Simulation summary

crystal & case & method & remark & result \\
\hline
bare Cu(111) & reaction [CH2S]H* + RuO4 → [CH2S]ORuO2(OH)* at a full inhibitor layer of methanethiol (bound by MeSH → CH3S* + ½ H2; 6.1 per nm²), 1.48 nm² cell & rev-vdW-DF2//r2SCAN+rVV10 & not checked against measurements & transition-state energy (relative to the separated reactants) 0.25 eV; reaction energy (from the separated reactants to the adsorbed products) -1.18 eV \\
bare TiN(100) slab & reaction [CH3S]* + MoCl5 → Cl* + [CH3S]MoCl4 at a full inhibitor layer of methanethiol (bound by MeSH → CH3S* + ½ H2; 6.2 per nm²), simulation cell cross-section 1.78 nm² & rev-vdW-DF2//r2SCAN+rVV10 & not checked against measurements; from a constrained structure, not a true saddle; its electronic state is in doubt; the adsorbed precursor is ionized, so this holds only at about one per cell & activation barrier (from the adsorbed state) 1.01 eV \\
Σ3 (111)[1-10] symmetric tilt grain boundary in diamond-cubic C & - & r²SCAN & not checked against measurements & work of separation to the crystal's plain, relaxed faces 9.74 J/m²; work of cleaving the perfect crystal on the boundary's planes 9.86 J/m² \\
reactant complex of the gas-phase reaction Hf(CH3)2Cp2 + Si(OH)(OSiH3)3 → Hf(OSi(OSiH3)3)(CH3)Cp2 + CH4 & singlet; second reactant: a molecular model of a lone silanol; surface modeled: silica & PW6B95-D3(BJ)//ωB97X-D3(BJ) & not checked against measurements & enthalpy at 298 K relative to the separated reactants -33.5 kJ/mol \\
polar orthorhombic (Pca21) ZrO2 with Ce on 12.5% of the cation sites & stress-free, one quasi-random Zr28Ce4O64 cell & PBEsol & not checked against measurements & Hill bulk modulus 205 GPa; Hill shear modulus 94 GPa \\
gaseous BCl2(NH2) & name: aminodichloroborane & r2SCAN-D4//ωB97X-D3(BJ) & not checked against measurements; the ion is at best metastable; a dipole-bound anion wouldn't show in this basis & adiabatic electron affinity -0.49 eV \\
gaseous YCl2(SH) & name: dichloro(sulfanyl)yttrium & binary-encounter-Bethe (BEB) theory on Hartree-Fock orbitals with an ωB97M-V threshold & not checked against measurements; Hartree-Fock's electronic state may differ from DFT's & total electron-impact ionization cross section at 100 eV 13.4 Å²; total electron-impact ionization cross section at 200 eV 10.2 Å²; total electron-impact ionization cross section at 500 eV 5.84 Å²; total electron-impact ionization cross section at 1000 eV 3.50 Å² \\
amorphous InGaZnO_x (In/Ga/Zn molar ratio 2/2/1) & O atom (bonded to 3 In; 3.00 Å from the defect) at interstitial H (charge +1; as a hydroxyl; nearest metals In at 2.6 Å, In at 2.8 Å, In at 2.9 Å, In at 3.0 Å and Ga at 3.1 Å) & HSE06 on r2SCAN geometries & such values missed their lab check; a learned potential made the glass & quadrupole coupling C_Q of ¹⁷O 5.83 MHz \\
perovskite polymorph of SrTiO$_3$ & (111) layer biaxially strained by -2%, P$\bar{1}$ space group, pseudocubic axes a, b, c sorted from shortest to longest & LDA & the same calculation in r2SCAN+rVV10 missed its lab check; r2SCAN+rVV10 missed a lab check of how strain shifts anatase's soft mode; omits the quantum motion that keeps real SrTiO3 non-polar & soft-mode frequency along a 105 cm-1; soft-mode frequency along b 105 cm-1; soft-mode frequency along c 118 cm-1; soft-mode share of the ionic permittivity along a 0.59; soft-mode share of the ionic permittivity along b 0.58; soft-mode share of the ionic permittivity along c 0.81 \\
dissociation of adsorbed CH$_3$NH into adsorbed CH$_3$N and an adsorbed H atom on Al-terminated γ-TiAl(110) & - & r2SCAN+rVV10//rev-vdW-DF2 & not checked against measurements; the slab's lower magnetic state isn't used & reaction energy (each species adsorbed separately) -0.63 eV \\
amorphous In-Ga-Zn oxide (In:Ga:Zn = 4:1:1) & O atom (neighbours Ga at 1.84 Å (which has 4 O), Zn at 1.87 Å (4 O), In at 2.15 Å (5 O)), defect-free, quenched sample 4, 1 eV broadening, energy scale calibrated to ZnO's measured peak & LAK with a full core hole on r2SCAN geometries & not checked against measurements; a learned potential made the glass & peak cross-section of the O K-edge absorption (1st of 4 peaks) 1.07 Mb; peak cross-section of the O K-edge absorption (2nd of 4 peaks) 0.85 Mb; peak cross-section of the O K-edge absorption (3rd of 4 peaks) 0.56 Mb; peak cross-section of the O K-edge absorption (4th of 4 peaks) 0.46 Mb \\
defective WZ Zn$_{0.67}$Mg$_{0.33}$O with an uncompensated vacancy fraction of 4.17% on the O sublattice & zero stress, one Zn$_{32}$Mg$_{16}$O$_{46}$ special quasirandom structure (SQS), single-domain & r2SCAN+rVV10 & not checked against measurements & elastic constant C11 200 GPa; elastic constant C12 114 GPa; elastic constant C13 99 GPa; elastic constant C33 178 GPa; elastic constant C44 45 GPa \\